* Ti2N2O (Cmc21), uniaxial [100] strain of +1%: PBE volume 16.7 Å³ per atom